Calculated properties

| Compound | Space group | Case | Method | Remark | Result |
|---|---|---|---|---|---|
| A15 Nb3Pt | #223 | Pt-site Ni, 1 in every 8 substituted | HSE06 | - | density of states within about 0.4 eV of the Fermi level 0.839 states/eV per atom |
| NbSi3C4 | #6 | C-site P (site 1 of 8), 1 in every 16 substituted | HSE06 | - | density of states within about 0.4 eV of the Fermi level 0.130 states/eV per atom |
| Y4Co2Pd | #12 | - | r2SCAN-L | - | density of states within about 0.4 eV of the Fermi level 0.608 states/eV per atom |
| Y6In2C | Fm-3m | (111) surface, 16.8 Å film | HISS | doubtful: it includes the strain energy of another functional's geometry | surface energy 1.00 J/m² |
| NiAgCu2 | #139 | neutral Cu vacancy defect, 32-atom supercell, referenced to the pure elements | PET-OMat-S (machine-learned potential) | - | formation energy 0.99 eV |
| Co2S25 | #1 | small pair separation | rVV10 | - | net spin moment of the cell 2 μB; largest spin moment on one atom 1.549 μB; interaction energy of the pair (negative for attraction) -1.053 eV |
| CaMg5Y4 | #123 | neutral Y-on-Mg antisite (site 1 of 3), simulation box of 40 atoms | r2SCAN | - | density of states within about 0.4 eV of the Fermi level 0.985 states/eV per atom |
| CuAl2O4 | #227 | Cu-site Sc, 1 in every 4 substituted | MACE-MPA-0 (machine-learned potential) | - | substitution energy -7.20 eV |
| MoAl4(110) surface | #87 | 9.3 Å thick layer | HSE06 | doubtful: it includes the strain energy of another functional's geometry | surface energy 1.74 J/m² |
| Sc2Zr2O7(110) surface | #12 | 10.6 Å thick layer | mTASK | - | electron affinity 1.23 eV |
| La4YSn3 | I4/mcm | - | HSE06 | - | density of states within about 0.4 eV of the Fermi level 0.861 states/eV per atom |
| CaScZn4 | #216 | Sc-site Lu, 1 in every 4 substituted | vdW-DF | doubtful: it includes the strain energy of another functional's geometry | substitution energy -0.02 eV |